First-principles data

Within DFT-PBEsol, CaLaPdAg (space group F-43m) is found to have a lowest optical phonon at the zone centre (negative if imaginary) of 51.48 cm⁻¹, an electron-phonon coupling constant λ of 0.495 and an electrons' mean free path at 300 K of 5.107 nm. VWSe3Te (space group #156) (cell parameters taken from TaWSe3Te) was studied in r2SCAN+D3(BJ), where its lowest optical phonon at the zone centre (negative if imaginary) equals 20.13 cm⁻¹.